According to DFT (r2SCAN), an O atom (bonded to 2 Ga and 1 Zn; to 2 Ga and 2 Zn without the defect; 2.74 Å from the defect) at an O vacancy holding one H (charge -1; as H on metal; the missing O was bonded to 2 Ga and 1 Zn; nearest metals Ga at 1.7 Å, Ga at 1.8 Å, Zn at 3.1 Å, Zn at 3.3 Å and In at 3.4 Å) in low-density amorphous InGaZnO4 (5.24 g/cm³) (remark: such values missed their lab check; a learned potential made the glass; metals trap two of the electrons, and in HSE06 such forms are almost never as stable as charge +1) has a quadrupole coupling C_Q of ¹⁷O of -4.06 MHz and a field-gradient asymmetry η of 0.75. According to r2SCAN+rVV10, isolated Ni atom on substrate-free 1H-MoS2 single layer with a same-side S vacancy pair on nearest-neighbour sites of the upper face (where it lands from above) has a Bader charge of Ni of 0.01 e, a Hirshfeld moment of Ni of 0.00 μB, a net spin moment of 0 μB and a shortest Ni-Mo distance of 2.43 Å. According to r2SCAN + transition-state theory with r2SCAN vibrations, the Al atom adsorbed on Al-terminated D022-Al3Nb(110) (ideal cut, lowest-energy termination) (remark: this method missed its lab check on pure metals' adatoms) has a log10 of the defect's own diffusion coefficient in cm²/s at 300 °C (along [-110]) of -9.2, a log10 of the surface mass-transport diffusivity δD in cm³/s at 100 °C (along [-110], stoichiometric crystal) of -29.2, a log10 of the surface mass-transport diffusivity δD in cm³/s at 300 °C (along [-110], stoichiometric crystal) of -21.9 and a log10 of the surface mass-transport diffusivity δD in cm³/s at 400 °C (along [-110], stoichiometric crystal) of -19.9. According to DFT (PBEsol), Mg-substituted wurtzite ZnO (41.7% cation-site substitution) (stress-free, one quasi-random Zn28Mg20O48 cell) (remark: not checked against measurements) has a static permittivity perpendicular to c (at fixed strain) of 7.64 and a static permittivity along c (at fixed strain) of 8.70. According to PBE0-D4//rev-vdW-DF2, WOCl4 sublimation (chain structure, space group I4, 1 formula unit per primitive cell) (remark: the same calculation in rev-vdW-DF2 missed its lab check on differences between like compounds) has a static sublimation energy (no vibrations) of 102.3 kJ/mol, a sublimation enthalpy at 298 K of 97.6 kJ/mol and a D4 dispersion part of the static sublimation energy of 90.5 kJ/mol. At the DFT (r2SCAN) level, an O atom (bonded to 3 In and 1 Zn at 1.94 to 2.31 Å) in amorphous In-Ga-Zn oxide (In:Ga:Zn = 5:1:3) (defect-free, quenched sample 1) (remark: such values missed their lab check; a learned potential made the glass) shows a quadrupole coupling C_Q of ¹⁷O of 2.87 MHz and a field-gradient asymmetry η of 0.36. According to RPBE, a fully strained (unrelaxed in-plane) epitaxial Cu layer on Pd(110) (remark: the same calculation in r2SCAN+rVV10 missed its lab check on wetting; the slab's magnetism may be an artefact) has an energy per atom to add monolayer 2 from the unstrained bulk metal of 0.13 eV. According to DFT (r2SCAN), a pair made of a nitrogen atom occupying an oxygen lattice site and hydrogen at an interstitial site (N_O–H_i) in anatase (TiO2) (charge 0, Cs symmetry, atom: the defect's N, with 1 H and 3 Ti as neighbours) has an on-site force constant (stiffest axis, with all other atoms held) of 42.5 eV/Å², an on-site force constant (middle axis, with all other atoms held) of 24.0 eV/Å² and an on-site force constant (softest axis, with all other atoms held) of 12.2 eV/Å². At the r2SCAN + Landauer transport level, the C54 TiSi2 (131) twin boundary with B substituting for Si (2.74 solute atoms per nm², with a the shortest axis and c the longest) (remark: this method missed its lab check on pure metals' clean boundaries; may not be converged) shows a specific resistance added to the clean boundary's of -0.050 fΩ m², a specific resistance of 1.90 fΩ m², a mean electron reflection probability of 54.2 % and a Landauer conductance per area of 0.2858 ×10¹⁵ S/m². According to ωB97M-V//ωB97X-D3(BJ), ion-pair dissociation of gaseous BeF into Be⁺ and F⁻ by electron impact (remark: not checked against measurements; unsure, as CCSD(T) disagrees) has a thermochemical threshold energy at 0 K of 11.37 eV. According to rev-vdW-DF2, the loss of one H atom from adsorbed CHCHCCCH2CHC to the Ir(111) surface, leaving CCHCH2CCCHC* and H* has a C-H distance in the transition state (breaking bond) of 1.49 Å, a magnitude of the transition state's imaginary frequency (rigid slab) of 818 cm-1, a net Bader charge on the adsorbate in the transition state of -0.85 e and a zero-point correction to the forward barrier of -0.14 eV. At the ωB97M-V//ωB97X-D3(BJ) level, the gas-phase dissociation SiH2(iBu)⁻ → SiH2⁻ + iBu (remark: not checked against measurements) shows a dissociation energy at 0 K of 2.86 eV. According to r2SCAN+rVV10 on r2SCAN geometries, ruthenium interstitial in amorphous GeSe2 (Fermi level at mid-gap) (remark: not checked against measurements; a learned potential made the glass; the guest binds to a flaw of the glass in some cells) has a most stable charge state of 0.00 e. At the r2SCAN molecular dynamics level, the Ge primary knock-on atom (PKA) in ordered Si0.5Ge0.5 [#216] (bonded to 4 Si, 144-atom cell at 0 K, kicked about 3° off [100], 52° from pointing at a bonded neighbour, on a line that passes 1.8 Å from the Si atom 4.2 Å ahead, one trajectory after a recoil of 17.2 eV) shows a distance of the struck atom from its site (at 58.97 fs) of 3.09 Å, a distance of the struck atom from its site (at 91.11 fs) of 3.83 Å, a distance of the struck atom from its site (at 135.39 fs) of 3.94 Å, a distance of the struck atom from its site (at 199.98 fs) of 4.46 Å, a distance of the struck atom from its site (at 297.82 fs) of 5.29 Å and a distance of the struck atom from its site (at 446.87 fs) of 5.56 Å. At the PBEsol on HSE06 geometries level, interstitial H (charge +1; 2.1 Å into the amorphous SiO2 from the interface; nearest its centre are H at 0.0 Å, O at 1.0 Å and Si at 2.3 Å) in a stack of non-crystalline HfO2 layer over a non-crystalline SiO2 underlayer (remark: atoms' shifts narrowly missed their lab check; one small model of the interface) shows an initial-state Si 2p binding-energy shift caused by the defect (one atom 3.3 Å from the defect's centre) of 0.39 eV, an initial-state Si 2p binding-energy shift caused by the defect (one atom 3.4 Å from the defect's centre) of 0.22 eV, an initial-state O 1s binding-energy shift caused by the defect (one atom 3.5 Å from the defect's centre) of 0.35 eV and an initial-state Si 2p binding-energy shift caused by the defect (one atom 3.6 Å from the defect's centre) of 0.38 eV. According to r2SCAN (VASP), Al-site Ni at the (111) ISF in Al [#225] (remark: this method missed its lab check) has a change in the fault energy per 1% of sites (estimated for a dilute random solution) of 5.1 mJ/m². At the B2GP-PLYP-D3(BJ)//ωB97X-D3(BJ) level, the InH2(AsH3) + H⁺ + 2e⁻ channel in the electron ionization of gas-phase InH3(AsH3) (remark: not checked against measurements) shows a thermochemical threshold energy at 0 K of 16.59 eV. According to DFT (r2SCAN), Sc-doped polar orthorhombic HfO2 (Pca2₁) with Sc on 6.25% of cation sites and charge-compensating vacancies on 1.56% of O sites (stress-free, one quasi-random Hf30Sc2O63 cell, single domain, axis 1 the long one and 3 along the polarization as counted from fluorite) (remark: not checked against measurements) has an elastic constant C44 of 90 GPa, an elastic constant C55 of 86 GPa and an elastic constant C66 of 124 GPa. At the PBEsol on r2SCAN+rVV10 geometries level, a substrate-free Hf0.5Zr0.5O2 film with a thickness of 5 cation layers, cut parallel to the (111) plane of the polar Pca21 crystal (polar axis c, Hf and Zr in alternate planes, with 2 × (O replaced by NH) on each face per 45 Å² cell) (remark: not checked against measurements) shows an energy of the crystal that it was cut from relative to the bulk monoclinic (P21/c) phase of 55.2 meV per cation. According to DFT (r2SCAN), polar orthorhombic (Pca21) ZrO2 ((001) film at 0% biaxial strain, uniform polarization reversal with oxygen crossing the cation planes, through Pbcm) (remark: the same calculation in r2SCAN+rVV10 missed its lab check; real films switch at far lower fields) has an intrinsic coercive field from the path's steepest slope (forward) of 14.8 MV/cm and an intrinsic coercive field from the path's steepest slope (backward) of 14.8 MV/cm. At the r2SCAN+rVV10 level, wurtzite Al0.67Sc0.33N with 2.08% Ca on the cation sublattice and 2.08% O on the anion sublattice (stress-free, one quasi-random Al31Sc16CaN47O cell) shows a mean Born effective charge of N (perpendicular to c) of -2.76 e, a mean Born effective charge of N (along c) of -2.92 e, a mean Born effective charge of O (perpendicular to c) of -2.28 e and a mean Born effective charge of O (along c) of -2.50 e. At the rev-vdW-DF2 level, the band of the O-H stretch of OH bonded to two Al (the higher in wavenumber of 2 such; 2 modes per cell) at the reacting site before the step O-H* + Hf(MeCp)2Me(OMe) → O-Hf(MeCp)2(OMe)* + CH4 on (0001)-oriented α-Al2O3 with a hydroxylated surface (15.3 bridging OH sites/nm²) (1.4 nm² cell) (remark: not checked against measurements) shows an infrared intensity (per cell, field normal to the surface) of 20 km/mol. According to DD-RSH-CAM, a substitutional hafnium impurity (Hf_Si) in Si-I (remark: a charge may not be stable) has a highest stable charge of 2 e. According to r2SCAN-D4//ωB97X-D3(BJ), gaseous Zr(NEtMe)3 (name: tris(ethylmethylamido)zirconium) (remark: not checked against measurements; more diffuse functions might bind the anion more) has an adiabatic electron affinity of 0.08 eV and an anion vertical detachment energy of 0.08 eV. At the LAK on r2SCAN geometries level, an O atom (bonded to 1 In and 2 Ga; 2.69 Å from the defect) at an O vacancy holding two H (charge 0; as two H on metals; the missing O was bonded to 2 In, 1 Ga and 1 Zn; nearest metals In at 1.6 Å, Ga at 1.8 Å, Zn at 2.7 Å, In at 3.3 Å and Ga at 3.8 Å) in amorphous In-Ga-Zn oxide (In:Ga:Zn = 1:3:2) (remark: such values missed their lab check; a learned potential made the glass; the structure isn't a minimum in HSE06; includes a lasting rearrangement of the glass) shows a quadrupole coupling C_Q of ¹⁷O of 3.71 MHz. According to rev-vdW-DF2, N2O on Mo(110) with one threefold-hollow O per two surface Mo atoms in a (2×1) arrangement (coverage 0.89 per nm², intact) (remark: at best metastable, as a reacted form is lower in r2SCAN+rVV10) has a shortest bond from adsorbate N to surface Mo of 2.06 Å. According to r2SCAN-D4//ωB97X-D3(BJ), the gas-phase dissociation AlH(NH2) → Al(NH2) + H (remark: not checked against measurements) has a bond dissociation energy at 0 K of 1.99 eV. At the DFT (r2SCAN) level, a Ga dangling bond (backed by three N) with added OH near the interface of SiO2 on the polar faces of GaN (0.7 Å into the GaN from interface 1, the Ga face, (0001), of GaN against SiO2) (remark: one site in one model; a metastable level in HSE06; a lower structure may be missing; the passivant also bonds to other atoms; the defect moves or rebonds away from this site; the same calculation in HSE06 missed its lab check) shows a transition level above valence band of GaN (+1/0) of 1.08 eV. According to ωB97M-V//ωB97X-D3(BJ), the gas-phase dissociative electron attachment e⁻ + ZnMe(NSi2H6) → Zn(NSi2H6) + CH3⁻ (remark: not checked against measurements) has a thermochemical threshold energy at 0 K of 3.23 eV. At the HSE06 on r2SCAN geometries level, a Ga atom (bonded to 4 O; 3.80 Å from the defect) at an O vacancy (charge +2; the missing O was bonded to 1 In and 2 Ga; nearest metals Ga at 2.0 Å, In at 2.4 Å, Ga at 2.5 Å, Ga at 3.4 Å and Ga at 3.7 Å) in amorphous ternary oxide containing indium and gallium in a mole ratio of 1 to 5 (remark: such values missed their lab check; a learned potential made the glass; the structure isn't a minimum in HSE06; includes a lasting rearrangement of the glass) shows a quadrupole coupling C_Q of ⁷¹Ga of 28.6 MHz. At the r2SCAN+rVV10 level, the Al vacancy complexed with substitutional O on the N site at the 180° (10-10) domain wall in wurtzite AlN (the zigzag inversion boundary IDB*, charge -2, defect at (0.333, 0.667, 0) and (0.333, 0.667, -0.5) of the non-polar parent's cell, one defect per 93 Å² of wall, wall moving held flat) (remark: not checked against measurements) shows a barrier for the same area of wall without the defect of 3.109 eV. According to r2SCAN+rVV10, Sr-doped polar orthorhombic ZrO2 (Pca2₁) with Sr on 3.12% of cation sites and charge-compensating vacancies on 1.56% of O sites ((001) film at -2% biaxial strain, one quasi-random Zr31SrO63 cell, uniform polarization reversal with the polar and spacer layers swapping roles) (remark: this method missed its lab check; real films switch at far lower fields) has an intrinsic coercive field from the path's steepest slope (forward) of 9.3 MV/cm and an intrinsic coercive field from the path's steepest slope (backward) of 7.5 MV/cm.